Interstitial Li at the quadruple Shockley stacking fault (4,4) on (0001) in hexagonal SiC in P6₃mc, #186 (4H polytype, Zhdanov notation read toward the Si face, charge state +1, relative to its most stable bulk site on the lower-energy side of the polar fault) was studied in r²SCAN (VASP) (remark: not checked against measurements; uncertain by about 0.01 eV from the potential step across the fault), where its defect site energy at a distance of 0.2 Å from the central plane of the fault in the cation-face direction (coordination: 3 C) equals 0.314 eV, its site energy at 2.2 Å from the fault center toward the anion face, next to 4 C equals 0.121 eV, its site energy at 2.2 Å from the fault center toward the cation face, next to 4 Si and 6 C equals 1.526 eV, its defect site energy at a distance of 2.8 Å from the central plane of the fault in the cation-face direction (coordination: 4 C) equals 0.138 eV, its defect site energy at a distance of 2.8 Å from the central plane of the fault in the anion-face direction (coordination: 4 Si, 6 C) equals 1.512 eV and its site energy at 4.7 Å from the fault center toward the cation face, next to 4 Si and 6 C equals 1.590 eV.

Interstitial Ag at the intrinsic stacking fault on (111) in Ge in Fd-3m (charge +1, relative to its lowest site in the bulk) was studied in PBEsol on rescaled r²SCAN geometries (VASP) (remark: not checked against measurements), where its E_seg (1.6 Å from the fault midplane, coordinated by 6 Ge) equals -0.194 eV.